DFT results

Formula	Space group	Case	Method	E_surf [J/m^2]	measured
FeIr2	Cmcm	(001) surface, ending in FeIr2 over FeIr2	r²SCAN	2.13	-
Ba-Ca-Sn compound BaCaSn	Pnma, #62	(001) surface plane, terminated by Ba over Sn	r²SCAN	0.60	-
Nb3AsTe3	P63/m	(11-20) surface, ending in Te over NbTe2, Nb and Nb	r²SCAN	0.92	-
ordered Ga0.2Al0.8P (010) surface	Imm2, #44	terminated by AlP over AlP and GaP	r²SCAN	1.03	-
strontium platinum germanide SrPt2Ge2	P4/nmm, #129	(100) surface plane, terminated by SrPt2Ge2 over SrPt2Ge2	r²SCAN	0.90	-
Li-Y-Ga compound LiYGa4	P-6m2, #187	(0001) surface plane, terminated by a half-occupied layer of Li over Ga	r²SCAN	0.87	-
BaNb4O11	P6322	(10-12) surface, ending in O over O and 2 Nb	r²SCAN	0.89	-
Ca4N2S (001) surface	Cmcm, #63	terminated by a half-occupied layer of CaS over Ca	r²SCAN	0.93	-
Sc6In2O	Fm-3m	(111) surface, ending in half a plane of O over Sc3In	r²SCAN	1.10	-
Li5NBr2 (100) surface	Immm, #71	terminated by Li5NBr2 over Li5NBr2	r²SCAN	0.50	-
magnesium boride Mg2B	P-3m1, #164	(10-10) surface plane, terminated by a half-occupied layer of Mg over MgB	r²SCAN	1.15	-
AgAl3As2Se2 (001) surface	P-4m2, #115	terminated by a half-occupied layer of Ag over Se	r²SCAN	0.34	-
kyanite (Al2SiO5)	P-1	(010) surface, ending in Al2O4 over AlSi2O4	r²SCAN	1.27	-
Ag2PO4 (010) surface	Fddd, #70	terminated by 2 O over Ag	r²SCAN	0.45	-
scandium copper sulfide Sc3CuS	Cmcm, #63	(130) surface plane, terminated by ScCu over 2 Sc	r²SCAN	1.05	-
Sr-Bi compound Sr4Bi3	I-43d, #220	(110) surface plane, terminated by a half-occupied layer of Sr over Bi	r²SCAN+rVV10	0.70	-
spinel Ni2GeO4 (311) surface	-	terminated by a half-occupied layer of Ni over 4 O	r²SCAN+U	1.84	-
CaLaCuSe2S	Cmcm	(001) surface, ending in half a plane of CaCuS over Se	r²SCAN	0.57	-
calcium indium germanide Ca4InGe4	C2/c, #15	(100) surface plane, terminated by a half-occupied layer of In over Ca	r²SCAN	0.77	-
Mn-Co-Ga compound MnCoGa	I4mm, #107	(110) surface plane, terminated by MnCoGa over MnCoGa	r²SCAN	1.57	-
BaLaBS4 (10-1) surface	P21/m, #11	terminated by La over 2 S	r²SCAN	0.48	-
silver platinum fluoride Ag2PtF6	R-3, #148	(01-12) surface plane, terminated by F over Ag	r²SCAN+rVV10	0.40	-
MgPSeS2 (001) surface	C2/m, #12	terminated by Se over 2 S	r²SCAN+rVV10	0.12	-
palladium selenide Pd2Se	C2/c, #15	(110) surface plane, terminated by Se over Pd	r²SCAN	0.72	-
AgTiF6	P-1	(001) surface, ending in half a plane of Ag over 2 F	r²SCAN	0.33	-
rock salt CaO (110) surface	-	terminated by a half-occupied layer of CaO over CaO	r²SCAN	1.27	CaO (Fm-3m): mean surface energy 1.31 J/m² (296 K, total surface energy, heat of solution)
Ca-Mg-Ag compound CaMgAg	Pnma, #62	(001) surface plane, terminated by Mg over Ag	r²SCAN	0.88	-
ordered Hf0.75Zr0.25O2 (11-2) surface	P-1, #2	terminated by 2 O over 2 O and 2 O	r²SCAN	1.23	-
FeVO4·H2O (001) surface	P-1, #2	terminated by O over O and FeH2	r²SCAN+U	0.28	-
silver copper tantalum selenide AgCu2TaSe4	P-42m, #111	(101) surface plane, terminated by a half-occupied layer of AgCuSe2 over Se	r²SCAN+rVV10	0.62	-
Ta10W	C2/m	(40-3) surface, ending in Ta10W over Ta10W	r²SCAN	2.65	-
iridium silicide Ir3Si4	Pnma, #62	(001) surface plane, terminated by Ir over Si and IrSi	r²SCAN	2.03	-